Computed values

BaSrCa2Ge2 (space group Pmn21, No. 31) by optB88-vdW (remark: doubtful: it includes the strain energy of another functional's geometry) → formation energy -0.70 eV atom⁻¹
CsNaPdH2 (space group I4mm, No. 107), +1.5% (001) biaxial strain by HSE12s → calculated energy gap 0.80 eV